LDA predicts that a 5-layer stack of WSe2 in AbA BcB AbA BaB CbC stacking (stacking written from the bottom layer up, anion sites capitalized) (remark: not checked against measurements) has a mean electrostatic potential at the atomic positions in layer 2 referenced to that in layer 1 (bottom layer counted first) of -49.5 mV, a mean electrostatic potential at the atomic positions in layer 3 referenced to that in layer 2 (bottom layer counted first) of 61.5 mV, a mean electrostatic potential at the atomic positions in layer 4 referenced to that in layer 3 (bottom layer counted first) of 2.5 mV and a mean electrostatic potential at the atomic positions in layer 5 referenced to that in layer 4 (bottom layer counted first) of 50.9 mV.

optB86b-vdW predicts that a 5-layer stack of WS2 in AbA CaC BcB CbC BcB stacking (stacking written from the bottom layer up, anion sites capitalized) (remark: not checked against measurements) has a mean electrostatic potential at the atomic positions in layer 2 referenced to that in layer 1 (bottom layer counted first) of 64.4 mV, a mean electrostatic potential at the atomic positions in layer 3 referenced to that in layer 2 (bottom layer counted first) of 57.1 mV, a mean electrostatic potential at the atomic positions in layer 4 referenced to that in layer 3 (bottom layer counted first) of -0.3 mV and a mean electrostatic potential at the atomic positions in layer 5 referenced to that in layer 4 (bottom layer counted first) of -7.1 mV.

LDA predicts that a 5-layer stack of MoS2 in AbA BcB AbA BcB CbC stacking (sites lettered from the bottom, anions in capitals) (remark: not checked against measurements) has a mean electrostatic potential at the atomic positions in layer 2 referenced to that in layer 1 (bottom layer counted first) of -66.0 mV, a mean electrostatic potential at the atomic positions in layer 3 referenced to that in layer 2 (bottom layer counted first) of 78.7 mV, a mean electrostatic potential at the atomic positions in layer 4 referenced to that in layer 3 (bottom layer counted first) of -81.5 mV and a mean electrostatic potential at the atomic positions in layer 5 referenced to that in layer 4 (bottom layer counted first) of -15.3 mV.

optB86b-vdW predicts that a 5-layer stack of BN in Ab Bc Cb Ba Ac stacking (sites lettered from the bottom, anions in capitals) (remark: not checked against measurements) has a mean electrostatic potential at the atomic positions in layer 2 referenced to that in layer 1 (bottom layer counted first) of 161.1 mV, a mean electrostatic potential at the atomic positions in layer 3 referenced to that in layer 2 (bottom layer counted first) of 8.0 mV, a mean electrostatic potential at the atomic positions in layer 4 referenced to that in layer 3 (bottom layer counted first) of 141.6 mV and a mean electrostatic potential at the atomic positions in layer 5 referenced to that in layer 4 (bottom layer counted first) of 117.9 mV.

rev-vdW-DF2 gives a 4-layer stack of H-MoTe2 in AbA BaB AcA CaC stacking (sites lettered from the bottom, anions in capitals) (remark: not checked against measurements) a mean electrostatic potential at the atomic positions in layer 2 referenced to that in layer 1 (bottom layer counted first) of 7.7 mV, a mean electrostatic potential at the atomic positions in layer 3 referenced to that in layer 2 (bottom layer counted first) of -54.6 mV and a mean electrostatic potential at the atomic positions in layer 4 referenced to that in layer 3 (bottom layer counted first) of -11.2 mV.

r²SCAN+rVV10 predicts that a van der Waals stack of 4 MoSe2 monolayers in the sequence AbA–BaB–AbA–BaB (stacking written from the bottom layer up, anion sites capitalized) (remark: not checked against measurements) has a mean electrostatic potential at the atomic positions in layer 2 referenced to that in layer 1 (bottom layer counted first) of 7.4 mV, an upward e⁻ transfer (layer 1 → layer 2) of -0.09 ×10¹² cm⁻², a mean electrostatic potential at the atomic positions in layer 3 referenced to that in layer 2 (bottom layer counted first) of 0.0 mV, an upward e⁻ transfer (layer 2 → layer 3) of 0.00 ×10¹² cm⁻², a mean electrostatic potential at the atomic positions in layer 4 referenced to that in layer 3 (bottom layer counted first) of -7.4 mV and an upward e⁻ transfer (layer 3 → layer 4) of 0.09 ×10¹² cm⁻².

r²SCAN+rVV10 gives a 3-layer stack of WSi2N4 in AbBcBbA BcCaCcB CaAbAaC stacking (stacking written from the bottom layer up, anion sites capitalized) (remark: not checked against measurements) a mean electrostatic potential at the atomic positions in layer 2 referenced to that in layer 1 (bottom layer counted first) of 135.6 mV, an upward e⁻ transfer (layer 1 → layer 2) of -2.70 ×10¹² cm⁻², a mean electrostatic potential at the atomic positions in layer 3 referenced to that in layer 2 (bottom layer counted first) of 128.9 mV and an upward e⁻ transfer (layer 2 → layer 3) of -2.70 ×10¹² cm⁻².

HSE06 on r²SCAN+rVV10 geometries predicts that a stack of α-In2Se3-type Ga2Se3 (fourfold side down), α-In2Se3-type Ga2Se3 (fourfold side up) and α-In2Se3-type Ga2Se3 (fourfold side down) (bottom to top) in AbBcA BcAaB AbBcA stacking (stacking written from the bottom layer up, anion sites capitalized) (remark: not checked against measurements) has a mean electrostatic potential at the atomic positions in layer 2 referenced to that in layer 1 (bottom layer counted first) of 7.0 mV and a mean electrostatic potential at the atomic positions in layer 3 referenced to that in layer 2 (bottom layer counted first) of -8.8 mV.

rev-vdW-DF2 with spin-orbit coupling predicts that a stack of α-In2Se3-type In2S3 (fourfold side up), α-In2Se3-type In2S3 (fourfold side down) and α-In2Se3-type In2S3 (fourfold side up) (bottom to top) in AcBbA BcCaB CbAaC stacking (stacking written from the bottom layer up, anion sites capitalized) (remark: not checked against measurements) has a mean electrostatic potential at the atomic positions in layer 2 referenced to that in layer 1 (bottom layer counted first) of 24.4 mV and a mean electrostatic potential at the atomic positions in layer 3 referenced to that in layer 2 (bottom layer counted first) of 5.5 mV.

HSE06 on r²SCAN+rVV10 geometries gives a stack of α-In2Se3 (fourfold side down), α-In2Se3 (fourfold side up) and α-In2Se3 (fourfold side down) (bottom to top) in AbBcA CbAaC BcCaB stacking (stacking written from the bottom layer up, anion sites capitalized) (remark: not checked against measurements) a mean electrostatic potential at the atomic positions in layer 2 referenced to that in layer 1 (bottom layer counted first) of -6.7 mV and a mean electrostatic potential at the atomic positions in layer 3 referenced to that in layer 2 (bottom layer counted first) of -11.6 mV.

HSE06 on r²SCAN+rVV10 geometries gives a 4-layer stack of InSe in AbbA BccB AbbA BaaB stacking (stacking written from the bottom layer up, anion sites capitalized) (remark: not checked against measurements) a mean electrostatic potential at the atomic positions in layer 2 referenced to that in layer 1 (bottom layer counted first) of 13.0 mV, a mean electrostatic potential at the atomic positions in layer 3 referenced to that in layer 2 (bottom layer counted first) of 0.0 mV and a mean electrostatic potential at the atomic positions in layer 4 referenced to that in layer 3 (bottom layer counted first) of -13.8 mV.